Task: estimate the MACE-MPA-0 (machine-learned potential) result for WN [P63mc] (remark: doubtful; without LO-TO splitting).
Answer: highest zone-center phonon 650 cm-1

Task: estimate the PBEsol result for CoCrF6 (cobalt chromium fluoride) [#148] (remark: not the ground state; without LO-TO splitting).
Answer: highest zone-center phonon 523 cm-1

Task: estimate the PBEsol result for BiNaFr2H2F4 [#139] (remark: without LO-TO splitting).
Answer: highest zone-center phonon 1177 cm-1

Q: What does PET-OMAD-S (machine-learned potential) give for Mg2IrSi2 [P4/mbm] (remark: without LO-TO splitting)?
A: The highest zone-center phonon is 456 cm-1.

Task: estimate the PBEsol result for Ti6AuTe2 (titanium gold telluride) [#189] (remark: without LO-TO splitting).
Answer: highest zone-center phonon 292 cm-1

Task: estimate the r2SCAN result for CdSc3N (cadmium scandium nitride) [#221] (remark: without LO-TO splitting).
Answer: highest zone-center phonon 436 cm-1

Q: What does HSE06 give for Ca3BN3 [#123] (remark: without LO-TO splitting)?
A: The highest zone-center phonon is 1742 cm-1.

Task: estimate the HSE06 result for Cu2Al3 intermetallic [#164] (under uniaxial strain of +1% in the [11-20] direction) (remark: without LO-TO splitting).
Answer: highest zone-center phonon 347 cm-1